Computed values

C14H14N4O6 (P-1), at 6 GPa by TPSSh → calculated band gap 2.95 eV
La2GeBr2 (R-3m, #166), at the lattice parameters of La2SnBr2 by optB88-vdW → calculated band gap 0.47 eV
MnN (I4/mmm, #139) by TM → calculated band gap 0.00 eV
SnSc2Se2Te2 (Imm2, #44) by HSE → calculated band gap 0.63 eV
ScHfAu4Si2 (Amm2, #38), (001)-plane biaxial strain: -1.6% by r²SCAN-L → calculated band gap 0.00 eV
Co2AgSn4 (R-3m, #166) by HSE → calculated band gap 0.00 eV
Ag3Cd (Pm-3m, #221), at the lattice parameters of Ag3In by HSE → calculated band gap 0.00 eV
C6H16O14 (P-1, #2), at p = 1 GPa by GW (G0W0@HSE06) → calculated band gap 8.55 eV
Pb2Bi2S5 (P3m1, #156), P3m1 ordering, 36% unlike pairs by HSE (remark: doubtful) → calculated band gap 0.41 eV
NiCuAg (Imma, #74), at p = 4.5 GPa by HSE → calculated band gap 0.00 eV
GeC (P6_3/mmc, #194) by GW (G0W0@HSE06) → calculated band gap 1.07 eV
cotunnite HfO2 (Pnma), +2% uniaxial strain along [010], other dimensions held by GW (G0W0@HSE06) → calculated band gap 5.40 eV [measured: unstrained HfO2 (monoclinic, P21/c): band gap 5.8 eV]
Ti3Ag3Au (Amm2) by optB88-vdW → calculated band gap 0.00 eV
Ag7Ge (Fm-3m, #225) by HSE → calculated band gap 0.00 eV
HfZrB4 (P6/mmm), -3% biaxial strain in the (10-10) plane, other dimensions held by HISS → calculated band gap 0.00 eV
C13H10N4O5 (C2), at 1 GPa by HSE06+D3(BJ) → calculated band gap 2.79 eV
FePb (P6/mmm, #191), up-up-down spin configuration by r²SCAN → calculated band gap 0.00 eV
Hf2GeSiO8 (P-4m2), +1.5% biaxial strain in the (001) plane by HSE06@PBE → calculated band gap 4.30 eV
IrBiSe (P213), -0.8% uniaxial strain along [111] by DD-r²SCANH → calculated band gap 0.99 eV
AlBiTe (Pnma, #62) by B3PW91 → calculated band gap 1.95 eV
AgNCO (R3m, #160) by GW (G0W0@r²SCAN) → calculated band gap 4.11 eV
Na2SnTe3 (Cmc21), on the lattice of Ag2SnTe3 by HSE → calculated band gap 1.30 eV
HfNb3O8 (R-3m, #166) by r²SCAN → calculated band gap 0.00 eV
zincblende ZnTe, shear strain of +3.38% between the [110] and [001] directions by HSE → calculated band gap 2.03 eV [measured: unstrained ZnTe (cubic, F-43m): band gap 2.25 eV (300 K)]